DFT results

Ba3Pb2(BO3)3Cl [C2221, No. 20] by DFT-r2SCAN => B 2p electron count per atom (filled states) 1.1, occupied B 2p band center relative to the valence band maximum -4.44 eV, O 2p electron count per atom (filled states) 5.1, occupied O 2p band center relative to the valence band maximum -2.89 eV, Cl 3p electron count per atom (filled states) 5.6, occupied Cl 3p band center relative to the valence band maximum -2.45 eV
Mg2Ni3Si [R-3m] by DFT-r2SCAN => Ni 3d electron count per atom (filled states) 9.0, EF-referenced center of mass of the occupied Ni 3d partial DOS -2.01 eV, Si 3p electron count per atom (filled states) 3.5, EF-referenced center of mass of the occupied Si 3p partial DOS -4.34 eV
VCo7 [P-6m2, No. 187] by DFT-r2SCAN => V 3d electron count per atom (filled states) 3.9, EF-referenced center of mass of the occupied V 3d partial DOS -2.69 eV, Co 3d electron count per atom (filled states) 7.8, EF-referenced center of mass of the occupied Co 3d partial DOS -2.58 eV
V6WMo [Amm2] by DFT-r2SCAN => V 3d electron count per atom (filled states) 3.9, EF-referenced center of mass of the occupied V 3d partial DOS -1.51 eV, W 5d electron count per atom (filled states) 5.1, EF-referenced center of mass of the occupied W 5d partial DOS -2.20 eV, Mo 4d electron count per atom (filled states) 5.5, EF-referenced center of mass of the occupied Mo 4d partial DOS -2.18 eV
AcIrSbO [P4/nmm] by DFT-r2SCAN => Sb 5s electron count per atom (filled states) 1.5, EF-referenced center of mass of the occupied Sb 5s partial DOS -10.64 eV, Sb 5p electron count per atom (filled states) 3.3, EF-referenced center of mass of the occupied Sb 5p partial DOS -4.29 eV, O 2p electron count per atom (filled states) 4.6, EF-referenced center of mass of the occupied O 2p partial DOS -4.32 eV
In2UBr2Cl4 [C2/m, No. 12] by r2SCAN+U => Br 4p electron count per atom (filled states) 5.3, occupied Br 4p band center relative to the valence band maximum -1.78 eV, Cl 3p electron count per atom (filled states) 5.3, occupied Cl 3p band center relative to the valence band maximum -2.68 eV
Ag3Au4Ga2 [C2/m] by DFT-r2SCAN => Ag 4d electron count per atom (filled states) 9.8, EF-referenced center of mass of the occupied Ag 4d partial DOS -4.78 eV, Au 5d electron count per atom (filled states) 9.7, EF-referenced center of mass of the occupied Au 5d partial DOS -4.78 eV, Ga 4s electron count per atom (filled states) 1.4, EF-referenced center of mass of the occupied Ga 4s partial DOS -6.74 eV
Sc2AgAuSn2 [Pm] by DFT-r2SCAN => Sn 5s electron count per atom (filled states) 1.5, EF-referenced center of mass of the occupied Sn 5s partial DOS -7.84 eV, Sn 5p electron count per atom (filled states) 3.4, EF-referenced center of mass of the occupied Sn 5p partial DOS -2.74 eV
Cs6AgAu2I3 [C2/m, No. 12] by r2SCAN+rVV10 => I 5p electron count per atom (filled states) 5.7, occupied I 5p band center relative to the valence band maximum -2.05 eV
ZrSn2O6 [P-31m, No. 162] by DFT-r2SCAN => Zr 4d electron count per atom (filled states) 1.6, occupied Zr 4d band center relative to the valence band maximum -2.94 eV, Sn 5s electron count per atom (filled states) 0.6, occupied Sn 5s band center relative to the valence band maximum -6.17 eV, Sn 5p electron count per atom (filled states) 0.9, occupied Sn 5p band center relative to the valence band maximum -3.64 eV
Y3Pt5Si [Imma, No. 74] by DFT-r2SCAN => Y 4d electron count per atom (filled states) 2.0, EF-referenced center of mass of the occupied Y 4d partial DOS -2.94 eV, Pt 5d electron count per atom (filled states) 9.0, EF-referenced center of mass of the occupied Pt 5d partial DOS -3.45 eV, Si 3p electron count per atom (filled states) 2.9, EF-referenced center of mass of the occupied Si 3p partial DOS -4.63 eV
K2CdZrO4 [P2/m] by DFT-r2SCAN => K 3p electron count per atom (filled states) 5.9, occupied K 3p band center relative to the valence band maximum -12.92 eV, Cd 4d electron count per atom (filled states) 9.9, occupied Cd 4d band center relative to the valence band maximum -6.68 eV, Zr 4d electron count per atom (filled states) 1.8, occupied Zr 4d band center relative to the valence band maximum -3.19 eV